DFT results

With r2SCAN with a full core hole, we obtain for a random O atom in amorphous gallium-zinc oxide (1:2 Ga:Zn) (undefected) (remark: such values missed their lab check; a learned potential made the glass) a scatter (1σ) of the centroid of the O K-edge absorption (over 56 sites) of 0.18 eV, a centroid of the O K-edge absorption (over 528 to 548 eV, with 1 eV broadening, calibrated to ZnO's measured peak, mean over the 12 sites where it's bonded to 2 Ga and 1 Zn) of 538.74 eV, a centroid of the O K-edge absorption (over 528 to 548 eV, with 1 eV broadening, calibrated to ZnO's measured peak, mean over the 5 sites where it's bonded to 2 Ga and 2 Zn) of 538.69 eV, a centroid of the O K-edge absorption (over 528 to 548 eV, with 1 eV broadening, calibrated to ZnO's measured peak, mean over the 11 sites where it's bonded to 1 Ga and 2 Zn) of 538.65 eV, a centroid of the O K-edge absorption (over 528 to 548 eV, with 1 eV broadening, calibrated to ZnO's measured peak, mean over the 18 sites where it's bonded to 1 Ga and 3 Zn) of 538.67 eV and a centroid of the O K-edge absorption (over 528 to 548 eV, with 1 eV broadening, calibrated to ZnO's measured peak, mean over the 6 sites where it's bonded to 4 Zn) of 538.62 eV.

Calculations on the O atom (of those within 4 Å) whose 1s level changes most at an O vacancy (charge +2) in amorphous indium gallium zinc oxide with an atomic ratio of In:Ga:Zn = 2:1:2 with r2SCAN with half a core hole (remark: such values missed their lab check; a learned potential made the glass; some sites include a lasting rearrangement of the glass) yield a scatter (1σ) of the centroid of the O K-edge absorption (over 31 sites) of 0.27 eV, a centroid of the O K-edge absorption (over 528 to 548 eV, with 1 eV broadening, calibrated to ZnO's measured peak, mean over the 3 sites where it's bonded to 2 In and 1 Ga) of 538.66 eV, a centroid of the O K-edge absorption (over 528 to 548 eV, with 1 eV broadening, calibrated to ZnO's measured peak, mean over the 5 sites where it's bonded to 2 In, 1 Ga and 1 Zn) of 538.56 eV, a centroid of the O K-edge absorption (over 528 to 548 eV, with 1 eV broadening, calibrated to ZnO's measured peak, mean over the 3 sites where it's bonded to 2 In and 2 Zn) of 538.48 eV, a centroid of the O K-edge absorption (over 528 to 548 eV, with 1 eV broadening, calibrated to ZnO's measured peak, mean over the 3 sites where it's bonded to 3 In and 1 Zn) of 538.52 eV and a centroid of the O K-edge absorption (over 528 to 548 eV, with 1 eV broadening, calibrated to ZnO's measured peak, mean over the 4 sites where it's bonded to 1 In, 1 Ga and 1 Zn) of 538.72 eV.

Calculations on the O atom (of those within 4 Å) whose 1s level changes most at an O vacancy (charge 0) in amorphous In-Ga-Zn oxide (In:Ga:Zn = 1:3:2) with r2SCAN with half a core hole (remark: such values missed their lab check; a learned potential made the glass; some sites include a lasting rearrangement of the glass) yield a scatter (1σ) of the centroid of the O K-edge absorption (over 32 sites) of 0.22 eV, a centroid of the O K-edge absorption (over 528 to 548 eV, with 1 eV broadening, calibrated to ZnO's measured peak, mean over the 10 sites where it's bonded to 2 Ga and 1 Zn) of 539.10 eV, a centroid of the O K-edge absorption (over 528 to 548 eV, with 1 eV broadening, calibrated to ZnO's measured peak, mean over the 5 sites where it's bonded to 1 Ga and 3 Zn) of 539.00 eV, a centroid of the O K-edge absorption (over 528 to 548 eV, with 1 eV broadening, calibrated to ZnO's measured peak, mean over the 4 sites where it's bonded to 1 In, 2 Ga and 1 Zn) of 538.86 eV and a centroid of the O K-edge absorption (over 528 to 548 eV, with 1 eV broadening, calibrated to ZnO's measured peak, mean over the 3 sites where it's bonded to 1 In, 1 Ga and 1 Zn) of 538.93 eV.

With LAK with a full core hole on r2SCAN geometries, we obtain for the O atom (of those within 4 Å) whose 1s level changes most at an O vacancy (charge 0) in amorphous In-Ga-Zn oxide (In:Ga:Zn = 2:3:1) (remark: such values missed their lab check; a learned potential made the glass; some sites may ionize in a larger cell; some sites include a lasting rearrangement of the glass) a scatter (1σ) of the centroid of the O K-edge absorption (over 32 sites) of 0.30 eV, a centroid of the O K-edge absorption (over 528 to 548 eV, with 1 eV broadening, calibrated to ZnO's measured peak, mean over the 6 sites where it's bonded to 2 In and 1 Ga) of 538.46 eV, a centroid of the O K-edge absorption (over 528 to 548 eV, with 1 eV broadening, calibrated to ZnO's measured peak, mean over the 3 sites where it's bonded to 2 In, 1 Ga and 1 Zn) of 538.51 eV, a centroid of the O K-edge absorption (over 528 to 548 eV, with 1 eV broadening, calibrated to ZnO's measured peak, mean over the 3 sites where it's bonded to 3 In and 1 Zn) of 538.21 eV, a centroid of the O K-edge absorption (over 528 to 548 eV, with 1 eV broadening, calibrated to ZnO's measured peak, mean over the 5 sites where it's bonded to 1 In and 2 Ga) of 538.72 eV and a centroid of the O K-edge absorption (over 528 to 548 eV, with 1 eV broadening, calibrated to ZnO's measured peak, mean over the 4 sites where it's bonded to 1 In, 1 Ga and 1 Zn) of 538.28 eV.